Computed values

1. SrGeSSe [P4/mmm, tetragonal]: MS0 electron effective mass 0.18 electron masses
2. BaCuAlSi2 [I-4m2, tetragonal], -0.8% uniaxial strain along [001]: r2SCAN volume 19.8 Å³ per atom
3. InAlGa2S6 [Cm, monoclinic]: HSE06 density 3.864 g/cm³, mean distance to the nearest neighbour 2.318 Å, lattice constant a 15.87 Å, lattice constant b 3.698 Å, lattice constant c 7.096 Å, β of the conventional cell 102.2 °
4. Sc2AgSn [Fm-3m, cubic]: PBEsol volume 20.5 Å³ per atom
5. In3Al2N2P3 [R3m, rhombohedral], +1.2% uniaxial strain along [1-100]: PET-OMAD-S (machine-learned potential) volume 19.2 Å³ per atom
6. AgAu2Cu9 [P-3m1, trigonal]: PBEsol lowest optical phonon at the zone centre (negative if imaginary) 72.29 cm⁻¹
7. HfPtNi2 [P4/mmm]: BEEF-vdW calculated band gap 0.00 eV
8. Mn2As2O7 (manganese pyroarsenate) [C2/m, monoclinic]: optB86b-vdW (remark: not the ground state) largest spin moment on one atom 4.466 μB
9. MgTiIrAl [F-43m, cubic], +2.4% biaxial strain in the (001) plane, other dimensions held: r2SCAN energy relative to the unstrained cell 17.16 meV/atom, mean in-plane stress, positive in tension 7.471 GPa
10. TiFe2Cr [P4/mmm, tetragonal]: r2SCAN (remark: doubtful; without LO-TO splitting) highest zone-center phonon 287 cm⁻¹
11. Cs5H3F2 [C2/m, monoclinic]: r2SCAN formation energy -1.30 eV per atom
12. Al3B2P3As2 [R3m, rhombohedral], +1.5% biaxial strain in the (0001) plane: HSE06 calculated band gap 1.27 eV